Computed values

HSE12 gives the (010) face of Zn3In (Cmcm) (12.6 Å film) a calculated energy band gap of 0.00 eV.
SG4 predicts that the (100) face of K2NiF4-type calcium orthosilicate (I4/mmm) (3.6 Å film) has a calculated energy band gap of 2.99 eV.
PBEsol gives the (110) face of Ta5W4Pt (P4/mmm) (4.6 Å film) a calculated energy band gap of 0.00 eV.
r²SCAN-L gives TiInSn (P2_1/m) a calculated energy band gap of 0.00 eV.